Calculated properties

With PBEsol, we obtain for antiperovskite SnSr3O (Pm-3m, No. 221) (+2.4% (001) biaxial strain, out-of-plane dimension fixed) a lowest optical phonon at the zone centre (negative if imaginary) of 73.71 cm⁻¹.
With r2SCAN, we obtain for KGaSiSeS3 (P1) a formation energy of -0.97 eV per atom.
Calculations on tetragonal AuLi2NaI4 (I-42m, No. 121) with mBEEF yield a mean electron effective mass of 0.46 electron masses.
With r2SCAN, we obtain for Sc2CuSi2 (P4/mbm) a formation energy of -0.71 eV per atom.